First-principles data

* theta-Al2O3 [C2/m], Mg on Al's site, on the Al site with 6 O neighbours at a mean 1.93 Å, net spin 1 μB at charge 0 and 0 μB at charge -1: r2SCAN + one-dimensional multiphonon theory with HSE06 coupling (remark: depends on the cell's size; from an extrapolated curve; near or past the s-wave limit, so it only shows fast capture; such values missed their lab check badly, and real capture can be far faster) hole trapping cross-section at 300 K, direct multiphonon mechanism, trap charge -1 before capture 6.6e-13 cm²
* conversion of surface-bound Mo(N(CH3)2)4 into Mo(CH3NCH2)(N(CH3)2)3* and an adsorbed H atom on a (321) molybdenum surface with a coadsorbed CO layer of 6.6 per nm², 1.67 nm² cell: rev-vdW-DF2 (remark: this method missed its lab check on clean surfaces' barriers) Ea,app (from the gas-phase reactant) -2.39 eV, difference in gas-referenced transition-state energy between the covered and clean surfaces (covered − clean) 1.44 eV
* hydroxylated m-HfO2(001) surface at a bridging OH coverage of 7.6 nm⁻², band of the O-H stretch of OH bonded to two Hf (one mode per cell) at the reacting site after the step O-H* + MoO2Cl2 → O-MoO2Cl* + HCl, 1.1 nm² cell: PBEsol (remark: such values missed their lab check in r2SCAN+rVV10; the product may have lower forms) harmonic frequency 3733 cm⁻¹
* silanol-terminated alpha-quartz SiO2 (0001) surface, 9.7 OH nm⁻², all geminal, etch step (*O)2Si(OH)2 + SF4(g) → (*O)2SiF(OH) + SF3(OH)(g) (SF4 replacing OH), 1.44 nm² cell: ωB97M-V//r2SCAN+rVV10 with a CCSD(T) cluster correction (remark: r2SCAN+rVV10 missed its lab check on barriers) ΔETS (relative to the separated reactants) 0.83 eV
* β-Ga2O3 [C2/m], Zn on Ga's site next to Zn on Ga's site, charge -1, spin 1/2, on the Ga site with 4 O at a mean 1.84 Å and the Ga site with 4 O at a mean 1.84 Å, about Cs symmetry, nucleus: Ga with 6 O at 1.89 to 2.11 Å, 3.54 Å from the atom with the most spin: DD-PBE0 on HSE06 geometries (remark: the isotropic part lacks core polarization) ⁶⁹Ga isotropic hyperfine coupling -3.81 MHz, dipolar hyperfine coupling T(⁶⁹Ga) (A∥ = A_iso + 2T) 0.42 MHz
* V_O near the HfO2/Ge(001) interface, 0.2 Å into the amorphous HfO2 from interface 2, the lower (001) face of Ge against HfO2, at a site bonded to 2 Ge + 1 Hf: HSE06 (remark: one site in one model; includes a wider rearrangement of the stack; the carrier is trapped on other atoms nearby; a lower structure may be missing; this method missed its lab check) effective U for charge state +1 -0.73 eV
* α-quartz germania [P3121, No. 152], Y–N defect pair (Y(Ge)–N(O)), charge +1, spin 1/2, about C1 symmetry, nucleus: O with 2 Ge at 1.79 to 1.81 Å and 1 Y at 2.81 Å, 2.85 Å from the atom with the most spin: r2SCAN on HSE06 geometries (remark: a lower, rearranged state exists) ¹⁷O NQCC -9.01 MHz, site spin magnetisation (Voronoi-cell integration) 0.002 electrons
* ordered Hf0.5Zr0.5O2 [Pc, No. 7], La–C defect pair (La(Hf)–C(O)), polar orthorhombic phase, Hf and Zr in alternate (001) planes, charge +1, on the O site with 2 Hf at 2.12 to 2.24 Å and 2 Zr at 2.15 to 2.26 Å: r2SCAN QTAIM charge of a single Zr atom 2.7 Å away from the defect centre 2.53 e, QTAIM charge of a single Hf atom 2.7 Å away from the defect centre 2.60 e, QTAIM charge of a single Zr atom 2.8 Å away from the defect centre 2.56 e, QTAIM charge of a single O atom 3.2 Å away from the defect centre -1.34 e, mean Bader charge per atom for 2 O atoms lying 3.3 Å from the defect center -1.32 e, QTAIM charge of a single O atom 3.8 Å away from the defect centre -1.31 e
* P_Si at the (101) twin boundary in C54 TiSi2, one solute atom per 0.80 nm², with a the shortest axis and c the longest: r2SCAN (remark: not checked against measurements) minimum segregation energy over all sites, relative to a substitutional site in bulk TiSi2 (negative if bound) 0.10 eV
* amorphous oxide of Ga and Zn in the atomic ratio 1:5, Zn atom (bonded to 4 O at 1.95 to 2.08 Å), defect-free, quenched sample 6: r2SCAN with semicore states (remark: such values missed their lab check; a learned potential made the glass) ⁶⁷Zn NQCC (C_Q) -11.4 MHz
* acetic acid adsorbed on bare tetragonal SrTiO3(001), SrO-ended, coverage 0.83 per nm², intact: r2SCAN+rVV10 (remark: the real surface's reconstruction is left out; at best metastable, as a reacted form is lower in r2SCAN+rVV10) deformation energy of the substrate 1.08 eV, distortion energy of the adsorbate, E_dist,ads 3.14 eV, E_int between the deformed adsorbate and surface -6.13 eV, non-local van der Waals contribution to the adsorption energy -0.28 eV
* germanium, P–Bi defect pair (P(Ge)–Bi(Ge)), net spin 0 μB at charge +2 and 1 μB at charge +1: r2SCAN (remark: one charge is never the lowest (negative U); the pair isn't bound at some charges) ΔQ (+2/+1) 2.74 amu^½ Å, peak atomic displacement for the +2/+1 charge-state pair 0.22 angstrom
* F-terminated bixbyite Y2O3(111) (fluorinated, 3.1 bridging F nm⁻²) with an additional 3.1 HF nm⁻² adsorbed, 1.94 nm² cell: rev-vdW-DF2//r2SCAN+rVV10 (remark: a rebuilt layer, which a real surface needn't reach) ΔV_vac relative to the unmodified surface, referenced to the bulk-like potential in the slab interior -1.07 eV
* Cl transfer to the surface (WO2Cl2* → WO2Cl* + Cl*) on the Si-terminated (112) slab of tetragonal WSi2 with a preadsorbed O layer of 12.9 atoms nm⁻², 1.24 nm² cell: optB88-vdW//rev-vdW-DF2 (remark: the same calculation in rev-vdW-DF2 missed its lab check on clean surfaces' barriers; the surface itself rearranges; may include a further rebuilding of the surface; any barrier to entering the layer is left out) Ea,app (from the gas-phase reactant) -0.28 eV
* amorphous Si-O-C network in which 9% of the atoms are C and none are H (model stoichiometry Si42C10O64), reaction Si-C + CH3OH → Si-OCH3 + H-C of one molecule with one Si-C bond, at one 1.95 Å bond picked as typical, with the attacked Si bonded to 2 O and 2 C, and the leaving C to 4 Si at angles of 96°, 103° and 127° to the bond, in the product: r2SCAN+rVV10 (remark: the glass is a bond-switching model) atoms-in-molecules (AIM) charge on the Si undergoing attack 3.12 e, Bader charge of the leaving carbon -2.12 e, atoms-in-molecules (AIM) net charge of the molecule's oxygen -1.40 e, QTAIM charge of the transferred H atom 0.11 e
* Si0.5Ge0.5(100)-(2×1), with one Cl on each dimer atom, C atom (in C2H5; bonded to 2 H and C, and to Ge of the surface) of reacted ZnEt2 (split into C2H5ClZn (with Cl from the slab, on Cl) and C2H5 (on Ge)), coverage 0.82 per nm²: r2SCAN+rVV10 (remark: one random arrangement of the alloy; other products may be lower) d(C–H) 1.09 angstrom, internuclear distance of the carbon-carbon bond 1.52 angstrom, distance from adsorbate C to the bonded surface Ge atom 1.98 angstrom, vertical distance above the highest heavy atom of the adsorbate-free surface 0.0 angstrom
* interstitial O near the interface of amorphous HfO2 on monolayer MoS2, 5.5 Å into the amorphous HfO2 from interface 1, bonded to 1 Hf + 1 O at charge +1, bonded to 3 Hf at charge -2: r2SCAN+rVV10 (remark: one site in one model; shallow levels aren't counted; includes a wider rearrangement of the stack; the defect moves or rebonds away from this site; its depth differs with its charge) thermodynamically stable charge state for a Fermi energy at the VBM of single-layer MoS2 0.00 e, energetically favored charge state for a Fermi energy at the bottom of the conduction band of single-layer MoS2 -2 e
* aqueous-phase reaction Si(CH2NH2)(OH)2-OSiH3 + HF + H3O⁺ breaking the Si-O bond (cluster model of a low-k film or silane monolayer), 3 further explicit waters, etchant at 1 mol/L, its parts already together, associative path: LC-ωPBE-D3(BJ)/SMD//B3LYP-D4 (remark: this method missed its lab check; in ωB97M-V/SMD it lies below a neighboring minimum, so is no barrier from that side) relative free energy of the second transition structure (H transfer) at 25 °C, with the sum of the isolated reactants set to zero -41.1 kJ/mol
* ordered In0.25Al0.75As [P-43m, No. 215], C at an interstitial site (C(i)), an ordered alloy: DD-RSH-CAM (remark: a lower state may be missing; this method missed its lab check) q_max (stable charge states) 1 e
* interstitial C near the interface between nitrided SiO2 and the (11-20) face of 4H-SiC, 7.3 Å into the 4H-SiC from interface 2, bonded to 1 C + 2 Si at charge +2, bonded to 1 C + 3 Si at charge -2, Fermi level at the VBM of 4H-SiC, against graphite: r2SCAN (remark: one site in one model; not checked against measurements) E_f (q = +2) 4.69 eV, E_f (q = +1) 5.24 eV, E_f (q = 0) 6.37 eV, E_f (q = -1) 8.65 eV, E_f (q = -2) 11.10 eV
* dangling bond of N3≡Ga• type near the GaN(0001)/Al2SiO5 interface, 0.9 Å into the GaN from interface 1, the Ga face, (0001), of GaN against Al2SiO5, total charge 0, reaction: Ga-H → bare Ga + H on a nearby anion: HSE06 (remark: one path at one site in one model; not checked against measurements) forward barrier height 2.08 eV
* (001)-oriented SnF4 surface, reaction Sn* + 4 F* + CH3COOH(g) → Sn vacancy + SnF3(CH3COO)(g) + HF(g) at a top Sn atom (originally bonded to 6 F), 1.65 nm² cell: RPBE//r2SCAN+rVV10 (remark: r2SCAN+rVV10 missed its lab check on which materials etch) overall reaction energy per atom removed 1.34 eV
* Ir(CH2CHCH2)3* → Ir(CH2CHCH2)2(CH2CHCH)* + H* on Ir(111) already carrying 5.6 × 10¹⁴ NH/cm², 1.61 nm² cell: rev-vdW-DF2 (remark: this method missed its lab check on clean surfaces' barriers; the layer has a lower arrangement that the search missed; the search may have missed a lower arrangement of the layer) activation barrier relative to the adsorbed reactant 0.78 eV, Ea,app (from the gas-phase reactant) 0.00 eV
* intermediate in the aqueous cleavage of the Si-C bond of SiF3-CH2Cl (a cluster model of a low-k film, as made or after a plasma) by HF, 3 further explicit waters, etchant at 1 mol/L, associative path; at this point: adduct: B3LYP-D4/C-PCM Si-C bond distance (bond to the leaving group) 1.914 angstrom, internuclear separation R(Si–O) of the new bond 2.035 angstrom, new bond–leaving group bond angle 177 deg
* gaseous SeO(OH)2, name: dihydroxooxoselenium: binary-encounter-Bethe (BEB) theory on G0W0 levels//ωB97X-D3(BJ) (remark: not checked against measurements) total electron impact ionisation cross-section at 100 eV 8.87 Å², total electron impact ionisation cross-section at 200 eV 7.50 Å², total electron impact ionisation cross-section at 500 eV 4.62 Å², total electron impact ionisation cross-section at 1000 eV 2.86 Å²
* adsorbed iron cluster of 2 atoms on single-layer MoSe2, unreacted with the surface: HSE06+D3(BJ)//r2SCAN+rVV10 (remark: the same calculation in r2SCAN+rVV10 missed its lab check; rests on an intact structure that is metastable against reacting with the surface; the flat form isn't level) E_upright/heaped − E_flat -0.01 eV
* amorphous 3:1:1 indium-gallium-zinc oxide, In atom (bonded to 6 O; 3.57 Å from the defect) at interstitial H (charge -1; as H on metal; nearest metals Zn at 1.6 Å, Ga at 1.8 Å, In at 3.1 Å, In at 3.3 Å and In at 3.3 Å): r2SCAN (remark: not checked against measurements; a learned potential made the glass; usually not the lowest form at this charge; without the cell's charged background, about 0.2 eV higher per unit of positive charge; with the core hole its sign may differ) initial-state In 1s core-level binding energy shift relative to the In average in the defect-free film 0.18 eV, initial-state In 1s core-level binding energy shift relative to the same atom in the defect-free structure 0.00 eV
* amorphous oxide of Ga and Zn in the atomic ratio 2:1, Zn atom (bonded to 4 O; to 5 O without the defect; 3.93 Å from the defect) at an O vacancy (charge 0; the missing O was bonded to 3 Ga; nearest metals Ga at 1.3 Å, Ga at 1.8 Å, Ga at 2.9 Å, Zn at 3.4 Å and Ga at 3.5 Å): LAK on r2SCAN geometries (remark: such values missed their lab check; a learned potential made the glass; includes a lasting rearrangement of the glass) ⁶⁷Zn NQCC (C_Q) 32.4 MHz
* GaAl3P4 [P-43m], Cl on P's site, an ordered alloy: r2SCAN number of unpaired spins in charge state +2 0.0, number of unpaired spins in charge state +1 1, number of unpaired spins in charge state 0 0.0, on-site magnetic moment of Cl in the +1 charge state, integrated over the PAW sphere 0.01 Bohr magnetons
* amorphous InGaZnO4 quenched at 270 K/ps, O atom (bonded to 2 Ga and 1 Zn; 3.41 Å from the defect) at an O vacancy with one H 3.5 Å away (charge -1; as H on metal; the missing O was bonded to 1 In and 3 Zn; the metals nearest to the vacant site are In at 1.6 Å, In at 1.8 Å, Zn at 2.0 Å, Zn at 3.6 Å and In at 3.9 Å): HSE06 on r2SCAN geometries (remark: such values missed their lab check; a learned potential made the glass; metals trap two of the electrons, and in HSE06 such forms are almost never as stable as charge +1; includes a lasting rearrangement of the glass) NQCC C_Q for ¹⁷O 5.75 MHz
* the reaction Ru(PhEt)(chd)* → Ru(cyclo[C(CH2CH2)CHCHCHCHCH])(chd)* + H* on Ru(10-15) precovered with 1.2 PhEt per nm², 1.69 nm² cell, PhEt: ethylbenzene, chd: 1,3-cyclohexadiene: harmonic transition-state theory on RPBE//rev-vdW-DF2 (remark: an adsorbate's ring lies on the surface, and has nearly left its metal; may be too fast, as any rise to the separated fragments isn't counted) log₁₀ of the forward rate constant kf (s⁻¹) at 200 °C 0.8, log₁₀ of the forward rate constant kf (s⁻¹) at 300 °C 2.8, log₁₀ of the forward rate constant kf (s⁻¹) at 400 °C 4.3
* CHCCHCC(ad) → CCCHCC(ad) + H(ad) on Al/Co-terminated CoAl(110) precovered with 4.4 × 10¹⁴ O atoms/cm², 0.91 nm² cell: rev-vdW-DF2 (remark: this method missed its lab check on clean surfaces' barriers; the layer rearranges into a lower form than its reference; counts from the reactant's rearranged layer) activation barrier relative to the adsorbed reactant 0.61 eV, Ea of the reverse step, with the products adsorbed apart as the reference 0.98 eV